First-principles data

Q: What does r2SCAN+rVV10 give for the reaction N-[C2H6ClSi]* + MoO2Cl2 → N-MoOCl2(O[C2H6ClSi])* at a full inhibitor layer of dichlorodimethylsilane (bound by SiMe2Cl2 + H* → SiC2H6Cl* + HCl; 2.6 per nm²), less one molecule per cell, on amorphous Si<sub>3</sub>N<sub>4</sub> with 4.3×10¹⁴ cm⁻² NH<sub>2</sub> and 4.3×10¹⁴ cm⁻² NH (in-plane cell area 1.16 nm²) (remark: one patch of a glass that a learned potential made; the slab has a lower form)?
A: The reacting Si-O distance at the transition state is 1.71 angstrom, the reacting Mo-N distance at the transition state is 2.13 angstrom and the reacting Si-N distance at the transition state is 2.33 angstrom.